Computed values

Within PET-OMat-S (machine-learned potential), Co3Pd in Pmmn is found to have a bulk modulus B of 148 GPa.

Within r2SCAN meta-GGA, Cu2AlGaO4 in R-3m is found to have a bulk modulus B of 182 GPa.

orthorhombic NiRhMo2 in Pmmn was studied in GGA-PBEsol, where its bulk modulus B equals 280 GPa.

Within PET-MAD-S 1.6+D3(BJ) (machine-learned potential), monoclinic Ga7P2As3Sb2 in Cm is found to have a bulk modulus B of 65 GPa.

Within PET-MAD-S 1.6 (machine-learned potential), orthorhombic Pd6TiZr2Hf3 in Cmm2 is found to have a bulk modulus B of 112 GPa.

tetragonal Sn2AuPd9 in P4/mmm was studied in PET-OMat-S (machine-learned potential), where its bulk modulus B equals 147 GPa.

Within PET-OMat-S+D3(BJ) (machine-learned potential), Rb3K2LiAs2 in R-3m (on the lattice of Rb3K2LiSb2) is found to have a bulk modulus B of 8 GPa.

Within PET-OMat-S (machine-learned potential), MgGa2Te4 in Aem2 is found to have a bulk modulus B of 25 GPa.

HfPdP in P-62m was studied in PET-OMat-S (machine-learned potential), where its bulk modulus B equals 160 GPa.

monoclinic GaSb3P3As in Pm was studied in PET-OMat-S (machine-learned potential), where its bulk modulus B equals 39 GPa.

tetragonal SnCoSm in P4/nmm was studied in PET-OMat-S (machine-learned potential), where its bulk modulus B equals 69 GPa.

orthorhombic AlCoV2 in Immm was studied in PET-OMat-S (machine-learned potential), where its bulk modulus B equals 178 GPa.